## Si5C3Ge2 (C2), (100) surface, 15.3 Å film
LAK results
electron affinity (EA): 4.22 eV

## tetragonal ZrO₂ (zirconia) (P4₂/nmc, tetragonal), (100) facet, film 7.2 angstroms in thickness
HSE06 results
electron affinity (EA): 1.92 eV
expt.: ZrO2 (phase not stated): electron affinity = 2.5 eV

## orthorhombic ordered MoSe₀.₅Te₁.₅ (Pmn2₁, orthorhombic), 2D slab, 1-layer
HSE06 results
remark: doubtful
electron affinity (EA): 3.50 eV

## (112̄0) rhombohedral B₂NP surface (R3m, rhombohedral), film 8.6 angstroms in thickness
LDA results
electron affinity (EA): 4.89 eV

## (112̄0) rhombohedral Al₃GaPAs₃ surface (R3m, rhombohedral), film 4.0 angstroms in thickness
PBE results
electron affinity (EA): 3.71 eV

## monoclinic ordered SnS₀.₅Se₁.₅ (Cm, monoclinic), 2D slab, 3 monolayers
LDA results
remark: doubtful
electron affinity (EA): 5.48 eV

## (100) tetragonal HgAg₂SiTe₄ surface (I4̄2m, tetragonal), film 6.3 angstroms in thickness
r2SCAN results
electron affinity (EA): 4.14 eV

## hexagonal InS (indium monosulfide) (P6₃/mmc, hexagonal), 2D slab, 4 monolayers
PBE0@PBE results
electron affinity (EA): 4.25 eV

## (100) monoclinic ordered Sn₀.₅Si₀.₅O₂ surface (C2, monoclinic), film 10.0 angstroms in thickness
PBE results
electron affinity (EA): 6.90 eV

## Ga2Al2C3 (R-3m), (11-20) surface, 5.0 Å film
PBE results
electron affinity (EA): 4.42 eV

## stolzite (lead tungstate), (001) facet, film 11.9 angstroms in thickness
PBEsol results
electron affinity (EA): 4.17 eV

## monoclinic AlTaO₄ (aluminum tantalate) (C2/m, monoclinic), (001) facet, film 6.2 angstroms in thickness
WC results
electron affinity (EA): 2.62 eV

## (112̄0) hexagonal Y₂OTe₂ surface (P6̄m2, hexagonal), film 6.0 angstroms in thickness
r2SCAN results
electron affinity (EA): 3.44 eV

## (112̄0) trigonal PbSiGe₂ surface (P3m1, trigonal), film 8.3 angstroms in thickness
PBE results
electron affinity (EA): 4.39 eV

## rhombohedral ZnZrO₃ (zinc zirconate) (R3c, rhombohedral), (112̄0) facet, film 5.3 angstroms in thickness
PBEsol results
electron affinity (EA): 3.71 eV

## (112̄0) rhombohedral ZnGaScO₄ surface (R3m, rhombohedral), film 6.5 angstroms in thickness
r2SCAN results
electron affinity (EA): 3.11 eV